Simulation summary

When triclinic RuIrNi3Al5 in P-1, No. 2 (P-1 ordering, 67% unlike pairs) is calculated with PET-OMat-S (machine-learned potential), the G_H is 60.99 GPa, the Young's modulus E in the Hill approximation is 160.8 GPa, the maximum phonon frequency at Γ (simulation cell) is 401.2 cm-1, the energy relative to the ordered Cm structure is 1.085 meV/atom, the Poisson's ratio (Voigt–Reuss–Hill average) is 0.318 and the polycrystalline P-wave velocity is 5.610 km s⁻¹.

When orthorhombic BaSrCdP2 in Cmc2_1, No. 36 is calculated with SevenNet-l3i5 (machine-learned potential), the G_H is 20.72 GPa, the Young's modulus E in the Hill approximation is 53.11 GPa, the Poisson's ratio (Voigt–Reuss–Hill average) is 0.282, the polycrystalline P-wave velocity is 3.869 km s⁻¹, the transverse wave speed c_T in a polycrystalline solid is 2.134 km s⁻¹ and the Debye temperature derived from elastic moduli is 230.1 K.

When hexagonal CsCdCO3F in P-6m2, No. 187 is calculated with SevenNet-0+D3(BJ) (machine-learned potential), the G_H is 16.37 GPa, the Young's modulus E in the Hill approximation is 44.86 GPa, the elastic modulus C11 is 84.09 GPa, the elastic modulus C12 is 46.92 GPa, the elastic modulus C13 is 44.70 GPa and the elastic modulus C33 is 79.95 GPa.

We ran CHGNet 0.3.0 (machine-learned potential) on vacancy-ordered double perovskite Cs2TeI6 and found that its G_H is 2.02 GPa, its Young's modulus E in the Hill approximation is 5.73 GPa, its elastic modulus C11 is 13.78 GPa, its elastic modulus C12 is 10.15 GPa, its elastic modulus C44 is 2.18 GPa and its Poisson's ratio (Voigt–Reuss–Hill average) is 0.416.

When orthorhombic Sr2AuZn3 in Imm2, No. 44 is calculated with MACE-MPA-0 (machine-learned potential), the G_H is 17.07 GPa, the Young's modulus E in the Hill approximation is 44.10 GPa, the Poisson's ratio (Voigt–Reuss–Hill average) is 0.292, the polycrystalline P-wave velocity is 3.078 km s⁻¹, the transverse wave speed c_T in a polycrystalline solid is 1.669 km s⁻¹ and the Debye temperature derived from elastic moduli is 188.0 K.

We ran PET-OMat-S (machine-learned potential) on monoclinic ordered Ta0.25Nb0.75N in C2/m, No. 12 and found that its G_H is 176.3 GPa, its Young's modulus E in the Hill approximation is 449.1 GPa, its maximum phonon frequency at Γ (simulation cell) is 643.1 cm-1, its energy relative to the ordered Pmm2 structure is -0.889 meV/atom, its Poisson's ratio (Voigt–Reuss–Hill average) is 0.274 and its polycrystalline P-wave velocity is 7.584 km s⁻¹.

When trigonal Cd3Zn3S2Se4 in P3m1, No. 156 is calculated with PET-MAD-S 1.6 (machine-learned potential), the G_H is 20.82 GPa, the Young's modulus E in the Hill approximation is 55.76 GPa, the elastic modulus C11 is 85.04 GPa, the elastic modulus C12 is 44.29 GPa, the elastic modulus C13 is 38.50 GPa and the elastic modulus C33 is 107.8 GPa.

We ran PBEsol on orthorhombic ZnTiO3 in Pnma, No. 62 and found that its G_H is 97.10 GPa, its Young's modulus E in the Hill approximation is 252.4 GPa, its Poisson's ratio (Voigt–Reuss–Hill average) is 0.300, its polycrystalline P-wave velocity is 7.902 km s⁻¹ and its transverse wave speed c_T in a polycrystalline solid is 4.225 km s⁻¹.

When monoclinic Co3NiGe4 in C2/m, No. 12 is calculated with SevenNet-0 (machine-learned potential), the G_H is 40.43 GPa, the Young's modulus E in the Hill approximation is 109.7 GPa, the Poisson's ratio (Voigt–Reuss–Hill average) is 0.357, the polycrystalline P-wave velocity is 4.732 km s⁻¹, the transverse wave speed c_T in a polycrystalline solid is 2.231 km s⁻¹ and the Debye temperature derived from elastic moduli is 314.4 K.

When rhombohedral ordered Hg0.2Cd0.8Se0.4Te0.6 in R3m, No. 160 is calculated with Stillinger-Weber (force field), the G_H is 21.75 GPa, the Young's modulus E in the Hill approximation is 56.43 GPa, the elastic modulus C11 is 77.60 GPa, the elastic modulus C12 is 31.82 GPa, the elastic modulus C13 is 29.49 GPa and the elastic modulus C33 is 81.35 GPa.

When ZrTa3C2 in C2/m is calculated with PET-MAD-S 1.6 (machine-learned potential), the G_H is 106.3 GPa, the Young's modulus E in the Hill approximation is 272.3 GPa, the Poisson's ratio (Voigt–Reuss–Hill average) is 0.281, the polycrystalline P-wave velocity is 5.258 km s⁻¹, the transverse wave speed c_T in a polycrystalline solid is 2.903 km s⁻¹ and the Debye temperature derived from elastic moduli is 395.5 K.

We ran PET-OMAD-S (machine-learned potential) on Ca4SbS2Cl in I4/mmm (on the lattice of Ca4AsS2Cl) and found that its G_H is 33.38 GPa, its Young's modulus E in the Hill approximation is 85.19 GPa, its elastic modulus C11 is 154.7 GPa, its elastic modulus C12 is 24.65 GPa, its elastic modulus C13 is 22.85 GPa and its elastic modulus C33 is 123.9 GPa.

We ran MACE-MPA-0 (machine-learned potential) on Rb2K2Zn2SnSi in Amm2 and found that its G_H is 3.90 GPa, its Young's modulus E in the Hill approximation is 10.64 GPa, its Poisson's ratio (Voigt–Reuss–Hill average) is 0.365, its polycrystalline P-wave velocity is 2.424 km s⁻¹, its transverse wave speed c_T in a polycrystalline solid is 1.118 km s⁻¹ and its Debye temperature derived from elastic moduli is 114.6 K.

We ran BEEF-vdW on Nb2GaAl3 in R-3m and found that its G_H is 87.17 GPa, its Young's modulus E in the Hill approximation is 216.8 GPa, its elastic modulus C11 is 252.7 GPa, its elastic modulus C12 is 83.90 GPa, its elastic modulus C13 is 80.85 GPa and its elastic modulus C33 is 271.6 GPa.

We ran PET-OMat-S (machine-learned potential) on orthorhombic GaVO4 in Pnc2, No. 30 and found that its G_H is 64.87 GPa, its Young's modulus E in the Hill approximation is 173.2 GPa, its Poisson's ratio (Voigt–Reuss–Hill average) is 0.335, its polycrystalline P-wave velocity is 7.229 km s⁻¹, its transverse wave speed c_T in a polycrystalline solid is 3.600 km s⁻¹ and its Debye temperature derived from elastic moduli is 554.4 K.

We ran MACE-MPA-0 (machine-learned potential) on monoclinic Fe5Pt2 in C2/m, No. 12 and found that its G_H is 51.33 GPa, its Young's modulus E in the Hill approximation is 141.6 GPa, its Poisson's ratio (Voigt–Reuss–Hill average) is 0.380, its polycrystalline P-wave velocity is 4.700 km s⁻¹, its transverse wave speed c_T in a polycrystalline solid is 2.070 km s⁻¹ and its Debye temperature derived from elastic moduli is 294.0 K.

We ran PET-OMAD-S (machine-learned potential) on Zn3SeTe2 in C222 and found that its G_H is 28.38 GPa, its Young's modulus E in the Hill approximation is 73.11 GPa, its Poisson's ratio (Voigt–Reuss–Hill average) is 0.288, its polycrystalline P-wave velocity is 3.904 km s⁻¹, its transverse wave speed c_T in a polycrystalline solid is 2.131 km s⁻¹ and its Debye temperature derived from elastic moduli is 247.1 K.

When UPtCu4 in F-43m is calculated with r2SCAN, the G_H is 70.31 GPa, the Young's modulus E in the Hill approximation is 186.6 GPa, the elastic modulus C11 is 268.5 GPa, the elastic modulus C12 is 135.8 GPa and the elastic modulus C44 is 73.05 GPa.

We ran SevenNet-l3i5 (machine-learned potential) on tetragonal CsNbO3 in P4mm, No. 99 and found that its G_H is 29.65 GPa, its Young's modulus E in the Hill approximation is 76.97 GPa, its elastic modulus C11 is 142.3 GPa, its elastic modulus C12 is 80.07 GPa, its elastic modulus C13 is 36.34 GPa and its elastic modulus C33 is 60.78 GPa.

We ran MACE-MPA-0 (machine-learned potential) on MoPd9Au2 in I4/mmm and found that its G_H is 60.73 GPa, its Young's modulus E in the Hill approximation is 162.1 GPa, its elastic modulus C11 is 255.4 GPa, its elastic modulus C12 is 89.97 GPa, its elastic modulus C13 is 142.6 GPa and its elastic modulus C33 is 212.6 GPa.

We ran r2SCAN on tetragonal ordered Mg0.5Hg0.5PbP2 in I-4, No. 82 (at the lattice parameters of MgHgSn2P4) and found that its G_H is 25.21 GPa, its Young's modulus E in the Hill approximation is 67.77 GPa, its elastic modulus C11 is 93.21 GPa, its elastic modulus C12 is 63.19 GPa and its elastic modulus C13 is 62.47 GPa.

When orthorhombic Hf3MoC3N in Amm2, No. 38 is calculated with PET-MAD-S 1.6 (machine-learned potential), the G_H is 151.0 GPa, the Young's modulus E in the Hill approximation is 373.7 GPa, the Poisson's ratio (Voigt–Reuss–Hill average) is 0.238, the polycrystalline P-wave velocity is 6.024 km s⁻¹, the transverse wave speed c_T in a polycrystalline solid is 3.534 km s⁻¹ and the Debye temperature derived from elastic moduli is 513.8 K.

When tetragonal Sr2PtAuAl12 in I4/mmm, No. 139 is calculated with PET-OMAD-S (machine-learned potential), the G_H is 37.68 GPa, the Young's modulus E in the Hill approximation is 95.88 GPa, the elastic modulus C11 is 108.7 GPa, the elastic modulus C12 is 42.37 GPa, the elastic modulus C13 is 53.57 GPa and the elastic modulus C33 is 117.8 GPa.

We ran MACE-MPA-0 (machine-learned potential) on rhombohedral Cu2In2SnSb in R3m, No. 160 and found that its G_H is 13.36 GPa, its Young's modulus E in the Hill approximation is 37.06 GPa, its elastic modulus C11 is 72.24 GPa, its elastic modulus C12 is 43.80 GPa, its elastic modulus C13 is 48.45 GPa and its elastic modulus C33 is 66.93 GPa.

We ran GFN1-xTB (tight binding) on monoclinic ZrTi2VC4 in C2/m, No. 12 and found that its G_H is 122.2 GPa, its Young's modulus E in the Hill approximation is 314.5 GPa, its Poisson's ratio (Voigt–Reuss–Hill average) is 0.287, its polycrystalline P-wave velocity is 8.217 km s⁻¹, its transverse wave speed c_T in a polycrystalline solid is 4.491 km s⁻¹ and its Debye temperature derived from elastic moduli is 696.8 K.

When HgZn6S7 in R3m is calculated with Stillinger-Weber (force field), the G_H is 22.01 GPa, the Young's modulus E in the Hill approximation is 60.26 GPa, the elastic modulus C11 is 102.8 GPa, the elastic modulus C12 is 58.15 GPa, the elastic modulus C13 is 62.78 GPa and the elastic modulus C33 is 119.2 GPa.

When monoclinic Li2Ge2Se3 in C2/m, No. 12 is calculated with PET-MAD-S 1.6 (machine-learned potential), the G_H is 17.68 GPa, the Young's modulus E in the Hill approximation is 42.86 GPa, the Poisson's ratio (Voigt–Reuss–Hill average) is 0.212, the polycrystalline P-wave velocity is 3.476 km s⁻¹, the transverse wave speed c_T in a polycrystalline solid is 2.102 km s⁻¹ and the Debye temperature derived from elastic moduli is 241.6 K.

We ran r2SCAN on Mg4La4Zn3CdIn4 in P-43m (remark: doubtful: differences from other cells or methods may come from unequal k-meshes, smearings or other settings) and found that its G_H is 17.84 GPa, its Young's modulus E in the Hill approximation is 47.98 GPa, its elastic modulus C11 is 69.84 GPa, its elastic modulus C12 is 42.12 GPa and its elastic modulus C44 is 21.13 GPa.

When hexagonal TiCr2RuC2 in P6_3/mmc, No. 194 is calculated with PET-OMat-S (machine-learned potential), the G_H is 112.4 GPa, the Young's modulus E in the Hill approximation is 294.8 GPa, the elastic modulus C11 is 455.5 GPa, the elastic modulus C12 is 161.6 GPa, the elastic modulus C13 is 163.6 GPa and the elastic modulus C33 is 456.3 GPa.

We ran PBEsol on Li3AgSc4Se8 in P-3m1 (on the lattice of Li3AgLu4Se8) and found that its G_H is 23.44 GPa, its Young's modulus E in the Hill approximation is 58.76 GPa, its elastic modulus C11 is 89.44 GPa, its elastic modulus C12 is 25.77 GPa, its elastic modulus C13 is 14.24 GPa and its elastic modulus C33 is 73.63 GPa.

We ran MACE-MPA-0+D3(BJ) (machine-learned potential) on SrRuTeO6 in P-31c and found that its G_H is 37.98 GPa, its Young's modulus E in the Hill approximation is 98.91 GPa, its maximum phonon frequency at Γ (simulation cell) is 599.7 cm-1, its energy relative to the ordered P312 structure is -1.172 meV/atom, its Poisson's ratio (Voigt–Reuss–Hill average) is 0.302 and its polycrystalline P-wave velocity is 5.048 km s⁻¹.

When Ga5C3N in P63mc (on the lattice of Al5C3N) is calculated with PBEsol, the G_H is 112.2 GPa, the Young's modulus E in the Hill approximation is 285.1 GPa, the elastic modulus C11 is 371.2 GPa, the elastic modulus C12 is 150.5 GPa and the elastic modulus C13 is 102.8 GPa.